Calculated properties

Calculations on O at the Σ13 (320)[001] symmetric tilt grain boundary in fcc Cu (lowest-energy site, one solute atom per 0.69 nm²) with r2SCAN yield a smallest O-Cu spacing around the O solute of 2.03 Å, a Bader charge of the oxygen solute of -1.14 e and a volume of the Voronoi polyhedron around the O solute of 9.1 Å^3.